Simulation summary

When InCdGaF6 [P312] ((0001) in-plane biaxial strain of +3.6%) is calculated with DFT (PBEsol), the mean atomic volume is 17.1 Å^3/atom.
When NaCd2InBr6 [R3] is calculated with HSE06 hybrid DFT, the mean atomic volume is 31.3 Å^3/atom.